First-principles data

crystal & symmetry & system & functional & remark & result & experiment \\
\hline
cubic ZnNi3Si & #221 & - & PBE & - & mass per unit volume 6.077 g/cm^3; mean nearest-neighbour (NN) spacing 2.269 Å; lattice parameter a 4.192 Å; ⟨d⟩ from the Si site to its 6 NNs 2.096 Å & - \\
cubic TiCoF6 & #225 & - & r2SCAN & not the ground state & mass per unit volume 3.172 g/cm^3; mean nearest-neighbour (NN) spacing 1.889 Å; lattice parameter a 7.732 Å; ⟨d⟩ from the Ti site to its 6 NNs 1.874 Å & - \\
orthorhombic Al2KRbH8 & #65 & - & PBEsol & - & mass per unit volume 2.181 g/cm^3; mean nearest-neighbour (NN) spacing 1.897 Å; lattice parameter a 7.103 Å; unit cell dimension b 7.132 Å; unit-cell parameter c 5.608 Å; d_avg (H site to first-shell neighbours) 1.758 Å & - \\
trigonal Hf4SSe7 & #156 & - & rev-vdW-DF2 & - & mass per unit volume 7.342 g/cm^3; mean nearest-neighbour (NN) spacing 2.652 Å; lattice parameter a 3.720 Å; unit-cell parameter c 24.52 Å; ⟨d⟩ from the Hf site to its 6 NNs 2.658 Å & - \\
orthorhombic BiSbTe3 & #62 & - & PBEsol & - & mass per unit volume 7.282 g/cm^3; mean nearest-neighbour (NN) spacing 2.939 Å; lattice parameter a 12.49 Å; unit cell dimension b 4.272 Å; unit-cell parameter c 12.20 Å; d_avg (Te site to first-shell neighbours) 3.017 Å & - \\
monoclinic AlGa2As3 & #8 & - & PBEsol & - & mass per unit volume 4.752 g/cm^3; mean nearest-neighbour (NN) spacing 2.451 Å; lattice parameter a 20.76 Å; unit cell dimension b 4.000 Å; unit-cell parameter c 6.584 Å; lattice angle β of the conventional cell 90.01 ° & - \\
orthorhombic Sb2ScAlO6 & #25 & - & rev-vdW-DF2 & - & mass per unit volume 5.350 g/cm^3; mean nearest-neighbour (NN) spacing 1.949 Å; lattice parameter a 3.714 Å; unit cell dimension b 7.315 Å; unit-cell parameter c 4.701 Å; ⟨d⟩ from the Sc site to its 5 NNs 2.028 Å & - \\
Nb2Mo2S7Se & P3m1 & - & PBE+D3(BJ) & - & mass per unit volume 5.174 g/cm^3; mean nearest-neighbour (NN) spacing 2.443 Å; lattice parameter a 3.237 Å; unit-cell parameter c 24.10 Å; ⟨d⟩ from the Nb site to its 6 NNs 2.478 Å & - \\
Ga3InAs4 & P-43m & - & PBEsol & - & mass per unit volume 5.388 g/cm^3; mean nearest-neighbour (NN) spacing 2.485 Å; lattice parameter a 5.771 Å; ⟨d⟩ from the As site to its 4 NNs 2.500 Å & - \\
monoclinic GaBAl4N6 & #8 & - & PBEsol & - & mass per unit volume 3.837 g/cm^3; mean nearest-neighbour (NN) spacing 1.789 Å; lattice parameter a 11.10 Å; unit cell dimension b 3.037 Å; unit-cell parameter c 7.246 Å; lattice angle β of the conventional cell 105.0 ° & - \\
VNbS4 & Pmma & - & PBE & - & mass per unit volume 2.699 g/cm^3; mean nearest-neighbour (NN) spacing 2.268 Å; lattice parameter a 7.901 Å; unit cell dimension b 4.865 Å; unit-cell parameter c 8.708 Å; d_avg (S site to first-shell neighbours) 2.335 Å & - \\
tistarite (Ti2O3) & - & - & PBEsol & - & mass per unit volume 4.679 g/cm^3; mean nearest-neighbour (NN) spacing 1.999 Å; lattice parameter a 5.044 Å; unit-cell parameter c 13.89 Å; ⟨d⟩ from the Ti site to its 6 NNs 2.028 Å & density = 4.59 g/cm³, a = 5.155, c = 13.61 Å (corundum) \\
hexagonal CdAgN & #194 & - & PBEsol & - & mass per unit volume 8.526 g/cm^3; mean nearest-neighbour (NN) spacing 2.419 Å; lattice parameter a 3.817 Å; ⟨d⟩ from the Cd site to its 3 NNs 2.204 Å & - \\
vacancy-ordered double perovskite SnRb2Br6 & - & -1.5% biaxial strain in the (110) plane & PBEsol & - & mass per unit volume 4.336 g/cm^3; mean nearest-neighbour (NN) spacing 2.855 Å; distance from rubidium to the closest atom in its first coordination shell 3.701 Å; longest center-to-vertex distance in the Rb coordination polyhedron 3.802 Å; perpendicular strain ε_⊥ along the (110) normal 1.182 % & - \\
hexagonal GeSb4Te7 & #164 & - & rev-vdW-DF2 & - & mass per unit volume 6.339 g/cm^3; mean nearest-neighbour (NN) spacing 3.032 Å; lattice parameter a 4.303 Å; unit-cell parameter c 23.74 Å; ⟨d⟩ from the Sb site to its 6 NNs 3.106 Å & density = 6.503 g/cm³ (trigonal, calculated from lattice parameters), a = 4.21, c = 23.65 Å (hexagonal) \\
wurtzite SiC & - & - & PBE & - & mass per unit volume 3.171 g/cm^3; mean nearest-neighbour (NN) spacing 1.893 Å; lattice parameter a 3.092 Å; unit-cell parameter c 5.074 Å; ⟨d⟩ from the C site to its 4 NNs 1.896 Å & density = 3.2 g/cm³ (2H wurtzite, single crystal, X-ray density, X-ray diffraction), a = 3.081, c = 5.039 Å (α, wurtzite) \\
monoclinic Pt3Hf5Si8 & #6 & - & r2SCAN & - & mass per unit volume 10.83 g/cm^3; mean nearest-neighbour (NN) spacing 2.520 Å; lattice parameter a 6.442 Å; unit cell dimension b 3.850 Å; unit-cell parameter c 10.53 Å; lattice angle β of the conventional cell 90.51 ° & - \\
monoclinic InB3O6 & #5 & - & PBE & - & mass per unit volume 3.245 g/cm^3; mean nearest-neighbour (NN) spacing 1.453 Å; lattice parameter a 6.208 Å; unit cell dimension b 6.095 Å; unit-cell parameter c 6.583 Å; lattice angle β of the conventional cell 91.84 ° & - \\
SrAl2SnO6 & I-42m & - & r2SCAN & - & mass per unit volume 5.733 g/cm^3; mean nearest-neighbour (NN) spacing 1.980 Å; lattice parameter a 5.286 Å; unit-cell parameter c 7.387 Å; ⟨d⟩ from the Sn site to its 4 NNs 2.092 Å & - \\
rock salt CsCl & #225 & - & PBEsol & - & mass per unit volume 3.402 g/cm^3; mean nearest-neighbour (NN) spacing 3.451 Å; lattice parameter a 6.902 Å; ⟨d⟩ from the Cl site to its 6 NNs 3.451 Å & density = 3.23 g/cm³ (halite type, high-temperature phase), a = 6.94 Å (β, NaCl type) \\
fcc Co & - & - & PBEsol & - & mass per unit volume 9.441 g/cm^3; mean nearest-neighbour (NN) spacing 2.447 Å; lattice parameter a 3.461 Å; ⟨d⟩ from the Co site to its 12 NNs 2.447 Å & density = 8.8 g/cm³ (fcc, 298 K), a = 3.55 Å (fcc, 298 K) \\
LiLaAg4Ge4 & P4mm & - & PBEsol & - & mass per unit volume 7.154 g/cm^3; mean nearest-neighbour (NN) spacing 2.678 Å; lattice parameter a 4.243 Å; unit-cell parameter c 11.19 Å; d_avg (Ag site to first-shell neighbours) 2.612 Å & - \\
rhombohedral AlGaN2 & #166 & - & PBEsol & - & mass per unit volume 5.849 g/cm^3; mean nearest-neighbour (NN) spacing 2.055 Å; lattice parameter a 2.925 Å; unit-cell parameter c 14.33 Å; ⟨d⟩ from the Ga site to its 6 NNs 2.098 Å & - \\
tetragonal Pt7Co2Fe3 & #115 & - & PBEsol & - & mass per unit volume 16.84 g/cm^3; mean nearest-neighbour (NN) spacing 2.645 Å; lattice parameter a 3.787 Å; unit-cell parameter c 11.36 Å; ⟨d⟩ from the Pt site to its 12 NNs 2.683 Å & - \\